Calculated properties

Crystal  Space group  Case  Method  Calculated min. direct gap [eV]
LiBeAs  P4/nmm  on the lattice of LiBeP  GW (G0W0@PBE)  2.142
CaCN2  R-3m  at 6 GPa  HSE06@PBE  5.686